Simulation summary

Formula, Space group, Functional, Remark, Volume per atom [Å^3/atom]
tetragonal CaRhAl4Si2, No. 123, r2SCAN meta-GGA, -, 18
monoclinic Ta2CrMn2Fe, No. 12, r2SCAN meta-GGA, doubtful, 14
B7N5As2, I-4m2, r2SCAN meta-GGA, -, 8
rhombohedral Ti2NP, No. 160, HSE12, -, 12